Simulation summary

Compound & Space group & System & Functional & Remark & Result \\
\hline
CdGa2HfO6 (10-10) & P-3m1, #164 & 8.9 Å thick film & DFT (LDA) & - & EA 4.63 eV \\
AgTaS3 & Cmcm, #63 & - & HSE12s & doubtful: the average over energy may be far from the value at the Fermi level itself, and can even change the other way & N(E) within ~0.4 eV of EF 0.011 states/eV per atom \\
Pt2Ni (001) & I4_1/amd, #141 & 11.4 Å thick film & SevenNet-l3i5 (machine-learned potential) & - & specific surface energy 2.13 J m⁻² \\
HgTlCl & - & slab model of the (100) surface, roughly 9 angstroms thick, using the ordered phase's crystallographic axes, outermost chlorine atoms replaced by fluorine & HISS & - & theoretical Eg^dir 2.289 eV \\
tantalum monoarsenide & I4_1md, #109 & Ca-for-Ta substitution, substituted fraction x = 1/18 & DFT-HSE06 & - & theoretical HOMO-LUMO energy gap ΔEHL 0.000 eV \\
Y4NiPd3As4 & Pm, #6 & - & SevenNet-l3i5 (machine-learned potential) & doubtful: the cell and its end members may not have kept one structure & mixing enthalpy with respect to Pnma YPdAs and Pnma YNiAs 19.18 meV atom⁻¹ \\
Zr4TaN4 (001) & I4/m, #87 & 9.2 Å thick film & DFT-r2SCAN & - & mean nearest-neighbour distance 2.198 angstrom; vertical distance between the film's topmost and bottommost nuclei 7.078 angstrom; shortest nearest-neighbor distance 2.174 angstrom \\
HfPt3Se8 & C2/m & - & DFT-r2SCAN & doubtful: it includes the strain energy of another functional's geometry & formation enthalpy -0.69 eV/atom \\
Ba2Sc2O5 & Cm, #8 & N-for-O substitution (4-fold site), substituted fraction x = 1/20 & HISS & - & theoretical widest DOS gap near the Fermi level EF 3.470 eV; theoretical HOMO-LUMO energy gap ΔEHL 3.470 eV; total spin moment ms of the cell 1 μB; maximum local spin moment 0.737 μB \\
FeSi2 & Cmce & Co substituting for Si (site 1 of 2), 1 in 16 & optB88-vdW & - & total spin moment ms of the cell 2.999 μB; maximum local spin moment 1.292 μB \\
ZrTiSn & I4/mmm & (100) surface, 7.9 Å film & PBEsol+DMFT & - & theoretical E_gap 0.00 eV \\
Ba2HgAsBi & Cc, #9 & - & DFT-HSE06 & - & theoretical HOMO-LUMO energy gap ΔEHL 0.018 eV \\
Ag2Ga2STe3 & C2, #5 & Sb-for-Te substitution (site 1 of 2), substituted fraction x = 1/12 & HISS & - & theoretical HOMO-LUMO energy gap ΔEHL 0.794 eV; total spin moment ms of the cell 1 μB; maximum local spin moment 0.295 μB \\
Cs2PoI6 & Fm-3m, #225 & Ta-for-Po substitution, substituted fraction x = 1/4 & BEEF-vdW & - & energy of substitution -0.39 eV \\
Mn2FeAl3 & P4/mmm, #123 & - & SevenNet-0 (machine-learned potential) & - & Voigt–Reuss–Hill shear modulus 63.72 GPa; aggregate Young's modulus Y (VRH) 167.4 GPa; C11 186.4 GPa; C12 125.3 GPa; C13 132.2 GPa; C33 199.5 GPa \\
AgCoCl3 & Cmc2_1, #36 & freestanding sheet, layer number N = 1 & r2SCAN+rVV10 & not the ground state & theoretical E_gap 1.46 eV \\
Sn3SiGe2N8 & Cm, #8 & - & DFT-r2SCAN & - & CBM effective mass 0.17 mₑ \\
YPtAu2 & I-4m2 & neutral Pt-on-Au antisite (site 1 of 2), 36-atom cell, from the pure elements & DFT-PBEsol & - & formation energy -0.51 eV \\
GaAl4As3Sb2 & I-4m2, #119 & - & PET-MAD-S 1.6 (machine-learned potential) & - & C44 44.51 GPa; ν (Hill average) 0.261; empirical Vickers hardness estimate 5.148 GPa; polycrystalline P-wave velocity 5.004 km/s; polycrystalline transverse sound velocity 2.844 km/s; θD from the mean sound velocity 320.0 K \\
YNb2Al4 & I4/mmm, #139 & - & rev-vdW-DF2 & - & N(E) within ~0.4 eV of EF 0.609 states/eV per atom \\
wolframite-type magnesium molybdate & P2/c, #13 & P-for-Mg substitution, substituted fraction x = 1/4 & DFT-HSE06 & - & lattice parameter a 4.630 angstrom; length of lattice vector b 5.848 angstrom; c 4.884 angstrom; average nearest-neighbor distance at the 6-coordinate dopant site 1.959 angstrom; relative change in mean atomic volume 1.548 % \\
Pd5Al2 & C2/c, #15 & Pt-for-Pd substitution (12-fold site), substituted fraction x = 1/20 & DFT (LDA) & - & N(E) within ~0.4 eV of EF 0.371 states/eV per atom \\
YRhAu2 & I4/mmm, #139 & neutral Y on the Au site, 36-atom supercell & r2SCAN+SOC & - & N(E) within ~0.4 eV of EF 0.328 states/eV per atom \\
Ti4MoC4N & R-3m, #166 & Bi-for-Mo substitution, substituted fraction x = 1/4 & PBEsol+DMFT & - & maximum long-time d-shell magnetic moment in the paramagnetic phase 0.132 μB; highest instantaneous on-site magnetic moment of the d electrons 1.741 μB \\
Zn2Hg3SeTe4 & C2 & - & DFT-HSE06 & doubtful: it includes the strain energy of another functional's geometry & mixing enthalpy with respect to I-4 Zn5SeTe4 and I-4 Hg5SeTe4 4.356 meV atom⁻¹ \\
K2HfZrO6 & Cm & - & DFT-HSE06 & - & calculated density 5.134 g/cm^3; mean nearest-neighbour distance 2.029 angstrom; length of lattice vector b 4.123 angstrom; c 7.217 angstrom; interaxial angle β in the conventional cell 119.7 °; mean separation ⟨d⟩ between hafnium and its 6 closest neighbors 2.103 angstrom \\
Cd2Hg2SeTeS2 & Cm, #8 & - & DFT-r2SCAN & - & lattice parameter a 7.498 angstrom; length of lattice vector b 4.344 angstrom; c 14.21 angstrom; calculated density 6.433 g/cm^3; mean nearest-neighbour distance 2.616 angstrom; mean separation ⟨d⟩ between tellurium and its 4 closest neighbors 2.800 angstrom \\
monoclinic fergusonite lutetium orthoniobate (010) & - & 5.4 Å thick film & HISS+SOC & - & theoretical Eg^dir 6.468 eV \\
Sr2Rh3Sb4 & Fmmm & - & DFT-PBEsol & - & formation enthalpy -0.63 eV/atom \\
Hf2ZrS4Se2 & C2 & sheet, 3 layers & rVV10 & - & hole conductivity effective mass (directional harmonic mean) 0.266 mₑ \\
Ta4IrRhNi16 & P-1 & - & BLYP & - & theoretical E_gap 0.00 eV \\
TiPtCu4 & F-43m, #216 & Hf-for-Ti substitution, substituted fraction x = 1/4 & rev-vdW-DF2 & - & N(E) within ~0.4 eV of EF 0.480 states/eV per atom \\